{"compound": "BaAl2HfO6", "space_group": "Imm2", "method": "PBE", "density [g/cm³]": 6.867, "mean distance to the nearest neighbour [Å]": 2.002, "lattice constant a [Å]": 5.537, "lattice constant b [Å]": 7.596, "lattice constant c [Å]": 5.356, "mean distance from the Hf site to its 5 nearest neighbours [Å]": 2.119}
{"compound": "CsBr", "space_group": "P6_3/mmc", "method": "PBEsol", "density [g/cm³]": 3.060, "mean distance to the nearest neighbour [Å]": 3.527, "lattice constant a [Å]": 6.109, "lattice constant c [Å]": 7.146, "shortest distance from Cs to another atom [Å]": 3.527, "experiment": "CsBr (Pm-3m): density 4.44 g/cm³ (Tl-activated scintillator)"}